First-principles data

Crystal	Symmetry	System	measured	Method	Remark	Result
Ni2AuCd	P4/mmm	-1% uniaxial strain along [100]	-	HSE06 hybrid DFT	without LO-TO splitting	highest Γ-point phonon frequency 220 1/cm
PdAuPtSn2	P3m1	-	-	HSE06 hybrid DFT	-	mean atomic volume 19.5 Å³/atom
barium lanthanum bismuth oxide (Ba2LaBiO6)	C2/m	-	optical gap 1.77 eV (monoclinic double perovskite, powder, diffuse reflectance)	r²SCAN+D4	-	calculated band gap 2.75 eV
ScCuOTe	P4/nmm	-	-	PET-OMat-S (machine-learned potential)	without LO-TO splitting	highest Γ-point phonon frequency 501 1/cm
In3Al2GaSb6	P31m	-	-	PET-MAD-S 1.6 (machine-learned potential)	-	mean atomic volume 32.1 Å³/atom
Ba4S3O	C2/m	-	-	r2SCAN meta-GGA	-	⟨dNN⟩ (Ba site, 6-fold coordination) 3.095 Å
intermetallic NbFePtPd	I-4m2	lattice fixed to that of VFePtPd	-	DFT (PBEsol)	-	electronic density of states near the Fermi level (within about 0.2 eV) 0.999 states/eV per atom; average electron speed at the Fermi level 2.782 10⁵ m/s; spin polarisation near the Fermi level -59.60 %; max. atomic spin moment ms 1.878 Bohr magnetons
strontium copper oxide (SrCu2O2)	I41/amd	-	band gap 3.3 eV (298 K)	r²SCAN+D4	-	calculated band gap 2.08 eV